When hexagonal SnMgSeTe in #187 is calculated with r2SCAN meta-GGA, the density of electronic states g(E) within roughly 0.2 eV on either side of the Fermi level is 0.518 states/eV per atom.